Simulation summary

When the band of the Si-O stretch of OH bonded to Hf and Si (one mode per cell) at the reacting site before the step O-H* + O-HfBr3* → (O)2HfBr2* + HBr (earlier: HfBr4 binds at O-H and loses Br as HBr) on amorphous SiO<sub>2</sub> slab bearing 4.1 OH per square nanometer of surface (slab model with a cell area of 1.5 nm²) is calculated with rev-vdW-DF2 (remark: such values missed their lab check in r2SCAN+rVV10; one small patch, and a learned potential made the glass), the harmonic vibrational wavenumber ν̃ is 818 cm⁻¹.